1. Al(SO4)(OH) (space group No. 15): PBE calculated band gap 5.78 eV
2. Hf2Fe17 (space group R-3m): r²SCAN calculated band gap 0.00 eV
3. TlAuTe2 (space group No. 10): HSE06 calculated band gap 0.00 eV
4. rhombohedral VI3 (space group R-3): r2SCAN+rVV10 calculated band gap 0.44 eV [expt.: VI3 (phase not stated): band gap 0.7 eV]